Simulation summary

1. a-InGaZnO₄ (cooling rate 270 K/ps), O atom (bonded to 2 In and 2 Ga at 1.89 to 2.45 Å), undefected host, quenched structure no. 4: HSE06 on r²SCAN geometries (remark: such values missed their lab check; a learned potential made the glass) ¹⁷O QCC (C_Q) 5.37 MHz